Calculated properties

| compound | space group | system | method | remark | result | experiment |
|---|---|---|---|---|---|---|
| Mg2SnGeO6 | R3 | - | PBE | - | hole effective mass mh* harmonically averaged over directions 2.005 m0 | - |
| ordered Cs₀.₅Na₀.₅F | P4/mmm | - | r2SCAN+D3(BJ) | doubtful | hole effective mass mh* harmonically averaged over directions 1.382 m0 | - |
| LaAlO₃ | Imma | +2% uniaxial strain along [001], other dimensions held | PBEsol | doubtful | hole effective mass mh* harmonically averaged over directions 1.010 m0 | - |
| cubic BaSnO₃ | Pm3̄m | - | PBEsol | doubtful | hole effective mass mh* harmonically averaged over directions 0.971 m0 | - |
| ordered In₀.₂Ga₀.₈P | R3m | at 1.5 GPa | SCAN | - | hole effective mass mh* harmonically averaged over directions 0.284 m0 | - |
| Li₂BiNbO₆ | Amm2 | -3% uniaxial strain along [010] | PBE | doubtful: the gap is so narrow that the bands may be inverted | hole effective mass mh* harmonically averaged over directions 3.759 m0 | - |
| BaSrHf₂O₆ | P4/mmm | - | PBEsol | doubtful | hole effective mass mh* harmonically averaged over directions 1.187 m0 | - |
| ScAlO3 | R32 | - | PBE | doubtful | hole effective mass mh* harmonically averaged over directions 1.826 m0 | - |
| Pb₂Bi₂O₅ | P2₁/c | - | PBEsol | - | hole effective mass mh* harmonically averaged over directions 1.258 m0 | - |
| In₂AlP₂As | P3m1 | - | PBE | - | hole effective mass mh* harmonically averaged over directions 0.123 m0 | - |
| Sn3GeSi2N8 | Pm | - | PBEsol | doubtful | hole effective mass mh* harmonically averaged over directions 1.942 m0 | - |
| ordered SnS₁.₂₅Se₀.₇₅ | Cm | -1.5% biaxial strain in the (001) plane, other dimensions held | PBEsol | doubtful | hole effective mass mh* harmonically averaged over directions 0.536 m0 | - |
| TiO₂ | P3₁21 | +1% uniaxial strain along [0001] | GFN1-xTB (tight binding) | - | hole effective mass mh* harmonically averaged over directions 2.632 m0; strain energy 0.239 meV atom⁻¹; tension-positive uniaxial stress 0.446 GPa | unstrained TiO2 (anatase, I41/amd): hole mass = 0.8 m_e |
| AgAsBr₄ | C2/m | - | PBE+D3 | doubtful | hole effective mass mh* harmonically averaged over directions 1.610 m0 | - |
| K2ClBr | R-3m | -0.5% biaxial strain in the (0001) plane | PBEsol | doubtful | hole effective mass mh* harmonically averaged over directions 1.607 m0 | - |
| KBiO₂ | P4mm | - | LDA | - | hole effective mass mh* harmonically averaged over directions 1.374 m0 | - |
| WMoSSe3 | Cm | -2.4% biaxial strain in the (100) plane | PBE+D3(BJ) | doubtful | hole effective mass mh* harmonically averaged over directions 1.033 m0 | - |
| Ta₂O₅ | Cmmm | - | PBE | - | hole effective mass mh* harmonically averaged over directions 2.244 m0 | - |
| 8H-SiC | - | +1.5% biaxial strain in the (0001) plane | PBE+D3(BJ) | - | hole effective mass mh* harmonically averaged over directions 0.506 m0 | unstrained SiC (4H, P63mc): hole mass = 1 m_e (300 K) |
| In₃GaTe₂S₂ | P3m1 | +1.5% biaxial strain in the (0001) plane | r2SCAN | - | hole effective mass mh* harmonically averaged over directions 0.295 m0 | - |
| La₂ScAl₃O₉ | P3̄m1 | on the lattice of La2YAl3O9 | r2SCAN | - | hole effective mass mh* harmonically averaged over directions 0.832 m0 | - |
| K₃SbTe₄ | R3c | -2.4% uniaxial strain along [11-20], other dimensions held | PW91 | - | hole effective mass mh* harmonically averaged over directions 0.909 m0 | - |
| MgZn2O3 | P3m1 | on the lattice of CdZn2O3 | r2SCAN | - | hole effective mass mh* harmonically averaged over directions 0.870 m0 | - |
| CSiO₄ | I4₁md | +1.2% uniaxial strain along [110] | mBJ | - | hole effective mass mh* harmonically averaged over directions 2.748 m0 | - |